Simulation summary

PBEsol gives IrRhCuSi (space group F-43m) a resistivity at 300 K of 5.7 μΩ cm.